r2SCAN+rVV10 gives phenol adsorbed on bare monoclinic ZrO2(-111) (coverage 0.75 per nm², intact) (remark: at best metastable, as a reacted form is lower in r2SCAN+rVV10) a shortest O_ads–Zr_surf bond distance of 2.48 Å, a shortest H-bond donated by the adsorbate (O–H···O, H···acceptor distance) of 1.66 Å and a largest O-H bond length change upon adsorption of 0.056 Å.